First-principles data

With optB88-vdW//rev-vdW-DF2, we obtain for the reaction CHC(C)C(CH3)CO* → CCC(CH3)CO* + CH* on Ru(10-15) (remark: not checked against measurements) a ΔE of reaction with adsorbates at infinite separation of -0.12 eV.
With harmonic transition-state theory on rev-vdW-DF2, we obtain for the reaction Rh(MeCp)* + H* → Rh* + MeCpH* on Rh(211) (MeCpH: 1-methylcyclopentadiene) (remark: this method missed its lab check on barriers; the saddle is only one stage's, and another may be higher; the barrier may be too low, as DFT didn't follow the whole path; DFT didn't follow the whole path) a lg(k<sub>f</sub>/s⁻¹) at 200 °C, site-normalised, unit coverages of -4.0, a lg(k<sub>f</sub>/s⁻¹) at 300 °C, site-normalised, unit coverages of -1.2, a lg(k<sub>f</sub>/s⁻¹) at 400 °C, site-normalised, unit coverages of 0.8 and a log10(k<sub>rev</sub>/s⁻¹) at 300 °C, per site at unit coverages of 3.4.
With rev-vdW-DF2, we obtain for the transition state for diffusion of S into the Si-terminated tetragonal MoSi2(112) surface (1.2 S atoms/nm², between its most stable site up to 2.15 Å deep and that 2.15 to 4.3 Å deep) (remark: rough, as the saddle is mainly a motion of other atoms; the saddle leads to a state with a displaced host atom) a smaller of the two sulfur normal-mode frequencies transverse to the reaction path with the host immobilized of 263 cm^-1 and a S vib. freq. (fixed host, higher of 2 modes ⊥ to path) of 339 cm^-1.
Calculations on the gas-phase dissociation ZnEt(OiPr)⁻ → Zn(OiPr) + C2H5⁻ with ωB97M-V//ωB97X-D3(BJ) (remark: not checked against measurements; the ion is at best metastable) yield a ΔE<sub>diss</sub>(0 K) of 3.09 eV.
With transition-state theory on rev-vdW-DF2//r2SCAN+rVV10, we obtain for (cyclopentadienyl)tris(dimethylamido)hafnium adsorbed on a full inhibitor layer of acetic acid (bound by AcOH + NH2* → C2H3O2* + NH3; 4.3 per nm²), less one molecule per cell, on amorphous Si3N4 with 4.3 NH2 and 4.3 NH per nm² (1.16 nm² cell, gas at 10 Pa) (remark: not checked against measurements; one patch of a glass that a learned potential made; the slab has a lower form; with estimated vibrations) a log10 of the equilibrium site occupancy (fraction of sites) by the intact molecule at 250 °C, neglecting reactions of -9.2.
Calculations on the gas-phase reaction Ru(EtCp)2 + HF → Ru(EtCp)F + EtCpH with ωB97M-V//PBE0-D3(BJ) (remark: not checked against measurements; the saddle lies below the separated products; the barrier from the reactants' complex may be much higher) yield a H<sub>TS</sub> − ΣH(separated reactants) at 298 K, one step of 174.9 kJ mol⁻¹, a one-step Gibbs activation energy at 298 K and 1 bar with respect to the free reactants of 211 kJ mol⁻¹, a one-step Gibbs activation energy at 500 K and 1 bar with respect to the free reactants of 238 kJ mol⁻¹ and a one-step Gibbs activation energy at 700 K and 1 bar with respect to the free reactants of 265 kJ mol⁻¹.
Calculations on the F<sub>O</sub>–F<sub>O</sub> center in m-HfO<sub>2</sub> (charge -1, spin 1/2, on the O site with 3 Hf at a mean 2.08 Å and the O site with 3 Hf at a mean 2.08 Å, about C1 symmetry, nucleus: Hf with 6 O at 2.03 to 2.39 Å and 1 F at 2.33 Å, 3.56 Å from the atom with the most spin) with r2SCAN on HSE06 geometries yield a site spin magnetisation (Voronoi-cell integration) of -0.002 electrons.
With ωB97M-V/C-PCM//B3LYP-D4, we obtain for the aqueous cleavage of the Si-Ge bond of Si(OSiH3)2(GeH3)-GeH3 (a cluster model of SiGe under its native oxide) by water (3 further explicit waters, in pure water, direct path with no adduct) (remark: this method missed its lab check; in ωB97M-V/SMD it lies below a neighboring minimum, so is no barrier from that side) a ΔG of TS2 vs. separated reactants (H transfer, 25 °C) of 52.3 kJ mol⁻¹.
Calculations on gaseous RuOBr3⁻ (singlet, anion of: tribromooxoruthenium) with ωB97X-D3(BJ) yield an energy of zero-point vibrations of 0.154 eV, a minimum harmonic frequency ω<sub>min</sub> of 58 cm^-1 and a highest normal-mode frequency (harmonic) of 1021 cm^-1.
With RPBE//r2SCAN+rVV10, we obtain for the reaction O(surface) + F2(g) → 2 F(surface) + 1/2 O2(g) on initially bare α-Al2O3(0001), after replacing 10.2 O per nm² by 2 F each (1.37 nm² cell) (remark: not checked against measurements; a rebuilt layer, which a real surface needn't reach) a ΔE<sub>r</sub> averaged over coverage from 0 to this value of -4.77 eV.
Calculations on gaseous PH(NMe2) (name: (dimethylamido)hydridophosphorus) with r2SCAN-D4//ωB97X-D3(BJ) (remark: not checked against measurements) yield a vertical IP of 6.90 eV, an IP_ad of 6.81 eV, an electron affinity at the fixed neutral geometry of 0.04 eV, an EA (adiabatic) of 0.62 eV and an anion VDE of 1.04 eV.
With HSE06 ΔSCF on r2SCAN+rVV10 geometries, we obtain for a surface O atom (bonded to 2 La, and to Hf of the adsorbate; 1.1 Å above the adsorbate-free surface's top heavy atom) beside the adsorbed product of the step Hf(NMe2)4 → Hf(NMe2)3* + NMe2* on adsorbate-free hexagonal La<sub>2</sub>O<sub>3</sub>(0001) (coverage 0.83 per nm²) (remark: its lab check passed, but had no case like this; the substrate's O line converged slowly; the product may have lower forms; a little less sure, as it converged slowly) an O 1s core-level shift with respect to the substrate line of 0.19 eV.